compound & case & method & remark & adsorption energy ΔE$_{ads}$ of the unreacted species (more negative = more strongly bound) [eV] & ΔE (separated reactants → separated products) [eV] & ΔE$_{rxn}$ from isolated reactants to adsorbed products (before desorption) [eV] & desorption energy of the gas-phase product [eV] \\
\hline
4H-SiC(0001), with one H on each top Si atom & etch step (*C)3Si• + COF2(g) → (*C)3SiF + COF(g) (the dangling bond taking F from COF2), 0.98 nm² cell & RPBE//r2SCAN+rVV10 & not checked against measurements; on the hexagonally stacked one of this polytype's two terraces & 0.06 & -1.13 & -1.10 & -0.03 \\